LDA on rescaled PBEsol geometries run on platinum (Pt) [Fm-3m], large monolayer-high island on the (111) surface, non-reconstructed, 0 K Wulff construction using close-packed step edges of type A ((100)-like microfacet) and type B ((111)-like microfacet) plus the open edge running along [11-2] (remark: the same calculation in r2SCAN+rVV10 missed its lab check) finished: island aspect ratio (maximum width/minimum width) = 1.15, relative contribution of A-type edges to the island's boundary length = 31 %, relative contribution of B-type edges to the island circumference = 69 %, fraction of the island perimeter made up of open steps along [11-2] = 0.0 %
r2SCAN+rVV10 on rescaled PBEsol geometries run on cobalt metal (Co) [P6_3/mmc], large monolayer-high island on the (10-10) surface, non-reconstructed, 0 K Wulff shape, step directions considered: [-12-10] and [0001] (remark: this method missed its lab check) finished: island aspect ratio (maximum width/minimum width) = 1.46, fraction of the island perimeter made up of steps along [-12-10] = 48 %, fraction of the island perimeter made up of steps along [0001] = 52 %